[RPBE//rev-vdW-DF2] the reaction cyclo[CH2CH2CHCHCH]* → CpH* + H* on Si-terminated TiSi(210) (axes b < c < a): transition-state energy relative to the adsorbed reactant = 0.95 eV
[HSE06+rVV10 on r2SCAN+rVV10 geometries] one W atom on free-standing monolayer h-BN with a single B vacancy (remark: not checked against measurements; assumes that the spin changes freely; leaving the opening costs more): ΔE‡ for passage through the sheet, relative to the landing site = 1.48 eV
[r2SCAN+rVV10] hexafluoroacetylacetone (enol) adsorbed on amorphous Si2N2O with 1.7 NH2, 3.4 OH and 3.4 NH per nm², coverage 0.85 per nm², reacted: split into C5HO2F6 (unbound) and H (on N), 1 O-H bond opened (remark: not checked against measurements; one small patch, and a learned potential made the glass; the surface is metastable, as it has a lower form; other products may be lower): adsorption energy of the reacted state relative to the gas-phase molecule (negative if exothermic) = -1.02 eV
[r2SCAN] Si-I, substitutional Sb dopant neighboring a H interstitial (Sb_Si–H_i), in its lowest form at each charge (remark: the pair may not be bound; one charge would lose its carrier to a band): transition level ε(2+/0) measured from the VBM = -0.16 eV, linear pressure coefficient of ε(+2/0) − E_VBM = -24 meV/GPa, pressure coefficient of the (+2/0) transition level relative to the conduction band, as depth below the CBM = 7 meV/GPa